{"formula": "orthorhombic BaPbHf₂O₆", "sg": "Amm2", "case": "Sb-for-Pb substitution, site fraction 1/4", "xc": "GGA-PBEsol", "net spin moment of the cell [μB]": 1, "largest spin moment on one atom [μB]": 0.165}
{"formula": "rhombohedral KBi₂SbO₆", "sg": "R3", "case": "neutral K vacancy, 40-atom supercell", "xc": "OFR2", "net spin moment of the cell [μB]": 1, "largest spin moment on one atom [μB]": 0.173}
{"formula": "tetragonal HfSe", "sg": "I4₁md", "case": "Bi-for-Hf substitution, site fraction 1/18", "xc": "r2SCAN+rVV10", "remark": "doubtful: the moment doesn't fit the electron count, so bands are partly filled on this k-mesh", "net spin moment of the cell [μB]": 0.631, "largest spin moment on one atom [μB]": 0.071}
{"formula": "cubic PtN₂", "sg": "Pa-3", "case": "Bi-for-Pt substitution, site fraction 1/8", "xc": "LDA", "remark": "doubtful", "net spin moment of the cell [μB]": 0.085, "largest spin moment on one atom [μB]": 0.007}
{"formula": "half-Heusler TiPtGe", "sg": "F-43m", "case": "Li-for-Pt substitution, site fraction 1/8", "xc": "r2SCAN+D3(BJ)-ATM", "net spin moment of the cell [μB]": 1, "largest spin moment on one atom [μB]": 0.132}
{"formula": "wadsleyite (Mg₂SiO₄)", "case": "Mn-for-Mg substitution (site 1 of 3), site fraction 1/8", "xc": "PBEsol+U", "net spin moment of the cell [μB]": 5, "largest spin moment on one atom [μB]": 4.596}
{"formula": "wolframite InTaO₄", "sg": "P2/c", "case": "Re-for-Ta substitution, site fraction 1/4", "xc": "r²SCAN", "net spin moment of the cell [μB]": 2}
{"formula": "trigonal Hf₂Sn₂S₅Se₃", "sg": "P3m1", "case": "Al-for-Sn substitution (next to 3 S and 3 Se), site fraction 1/6", "xc": "TASK", "remark": "doubtful", "net spin moment of the cell [μB]": 0.106, "largest spin moment on one atom [μB]": 0.025}
{"formula": "thortveitite-type Y₂Si₂O₇", "case": "Cr-for-Si substitution, dopant: Cr, 25%", "xc": "GGA-PBEsol", "net spin moment of the cell [μB]": 2, "largest spin moment on one atom [μB]": 1.515}
{"formula": "NaZnAsO4", "sg": "I-4", "case": "Sb substituting for Zn, 1 in 5", "xc": "GGA-PBEsol", "net spin moment of the cell [μB]": 1, "largest spin moment on one atom [μB]": 0.205}
{"formula": "alpha-Co", "sg": "P6₃/mmc", "case": "Ga substitutional, site fraction 1/36", "xc": "r2SCAN+rVV10", "remark": "doubtful", "net spin moment of the cell [μB]": 60.24}
{"formula": "monoclinic SrAgBiSe₃", "sg": "P2₁/m", "case": "Hf-for-Bi substitution, site fraction 1/4", "xc": "HISS", "net spin moment of the cell [μB]": 1, "largest spin moment on one atom [μB]": 0.310}
{"formula": "monoclinic HfS₃", "sg": "P2₁/m", "case": "Ir-for-Hf substitution, dopant: Ir, 25%", "xc": "GGA-PBEsol", "net spin moment of the cell [μB]": 1, "largest spin moment on one atom [μB]": 0.401}
{"formula": "Cs4CdNi3F12", "sg": "R-3m", "case": "Fe substituting for Ni (site 1 of 2), 1 in 6", "xc": "GGA-PBEsol", "net spin moment of the cell [μB]": 14, "largest spin moment on one atom [μB]": 3.694}
{"formula": "monoclinic Fr₄IrO₄", "sg": "C2/m", "case": "neutral Ir vacancy, 36-atom supercell", "xc": "r²SCAN", "remark": "not the ground state", "net spin moment of the cell [μB]": 11, "largest spin moment on one atom [μB]": 1.491}
{"formula": "trigonal ZrSn₃S₆Se₂", "sg": "P3m1", "case": "As-for-S substitution (site 4 of 6), site fraction 1/18", "xc": "LDA", "net spin moment of the cell [μB]": 0.999, "largest spin moment on one atom [μB]": 0.221}
{"formula": "monoclinic LuVO₄", "sg": "C2/c", "case": "In-for-vanadium substitution, site fraction 1/4", "xc": "GGA-PBEsol", "net spin moment of the cell [μB]": 2, "largest spin moment on one atom [μB]": 0.314}
{"formula": "Cd7HgS7Se", "sg": "R3m", "case": "neutral Cd vacancy (site 7 of 7), 48-atom cell", "xc": "LDA", "remark": "doubtful", "net spin moment of the cell [μB]": 0.455, "largest spin moment on one atom [μB]": 0.142}
{"formula": "monoclinic NaPb₂O₆I", "sg": "P2₁/c", "case": "P-for-O substitution (site 1 of 3), site fraction 1/24", "xc": "LDA", "net spin moment of the cell [μB]": 1, "largest spin moment on one atom [μB]": 0.515}
{"formula": "hexagonal AgAlO₂", "sg": "P6₃/mmc", "case": "Fe-for-Al substitution, site fraction 1/8", "xc": "PBEsol+SOC", "remark": "doubtful: the moment doesn't fit the electron count, so bands are partly filled on this k-mesh", "net spin moment of the cell [μB]": 3.201, "largest spin moment on one atom [μB]": 2.820, "largest orbital moment on one atom, in size [μB]": 0.177}
{"formula": "tetragonal BaTiO3", "sg": "P4mm", "case": "Mg substituting for Ti, 12.5% Mg", "xc": "AK13", "net spin moment of the cell [μB]": 2.001, "largest spin moment on one atom [μB]": 0.230}
{"formula": "trigonal InGa₅Sb₆", "sg": "P3m1", "case": "neutral Ga vacancy (site 5 of 5), 36-atom supercell", "xc": "LDA", "remark": "doubtful: the moment doesn't fit the electron count, so bands are partly filled on this k-mesh", "net spin moment of the cell [μB]": 0.561, "largest spin moment on one atom [μB]": 0.118}
{"formula": "orthorhombic ordered Rb₀.₅Na₂.₅As", "sg": "Immm", "case": "neutral Rb vacancy, 32-atom supercell", "xc": "r²SCAN", "remark": "doubtful: the moment doesn't fit the electron count, so bands are partly filled on this k-mesh", "net spin moment of the cell [μB]": 0.791, "largest spin moment on one atom [μB]": 0.070}
{"formula": "monoclinic CaWO₄", "sg": "C2/c", "case": "Re-for-W substitution, site fraction 1/4", "xc": "r2SCAN+rVV10", "net spin moment of the cell [μB]": 1}
{"formula": "triclinic MnSb₂S₄", "sg": "P-1", "case": "N-for-S substitution (site 2 of 4), site fraction 1/16", "xc": "HSE", "remark": "not the ground state", "net spin moment of the cell [μB]": 19, "largest spin moment on one atom [μB]": 4.477}
{"formula": "Na5NpO6", "sg": "C2/m", "case": "neutral Na vacancy (site 2 of 3), 36-atom cell", "xc": "r²SCAN", "net spin moment of the cell [μB]": 1, "largest spin moment on one atom [μB]": 0.115}
{"formula": "rhombohedral Na₂CdSnCl₆", "sg": "R3", "case": "neutral Sn antisite on the Na site (site 2 of 2), 30-atom supercell", "xc": "GGA-PBEsol", "remark": "doubtful", "net spin moment of the cell [μB]": 0.122, "largest spin moment on one atom [μB]": 0.031}
{"formula": "trigonal ordered Sn₀.₂₅Si₀.₂₅Ge₀.₅", "sg": "P3m1", "case": "Bi-for-Sn substitution (site 1 of 4), site fraction 1/12", "xc": "HSE", "remark": "doubtful", "net spin moment of the cell [μB]": 0.500, "largest spin moment on one atom [μB]": 0.021}
{"formula": "orthorhombic NaLaHf₂O₆", "sg": "Imm2", "case": "Sb-for-Hf substitution, site fraction 1/8", "xc": "DD-PBE0", "remark": "doubtful", "net spin moment of the cell [μB]": 0.500, "largest spin moment on one atom [μB]": 0.111}
{"formula": "In8P7Sb", "sg": "R3m", "case": "neutral In vacancy (site 7 of 8), 48-atom cell", "xc": "r2SCAN+rVV10", "remark": "doubtful", "net spin moment of the cell [μB]": 0.002, "largest spin moment on one atom [μB]": 0.001}
{"formula": "monoclinic MnZn₂O₃", "sg": "Cc", "case": "neutral Mn vacancy, 36-atom supercell", "xc": "GGA-PBEsol", "remark": "doubtful: it relaxed to a cell whose proportions differ from the given one's by over 8%", "net spin moment of the cell [μB]": 3.001, "largest spin moment on one atom [μB]": 3.857}
{"formula": "monoclinic Na₂ZnO₂", "sg": "P2₁/c", "case": "neutral Na vacancy (site 2 of 2), 40-atom supercell", "xc": "LDA", "remark": "doubtful: the moment doesn't fit the electron count, so bands are partly filled on this k-mesh", "net spin moment of the cell [μB]": 0.645, "largest spin moment on one atom [μB]": 0.070}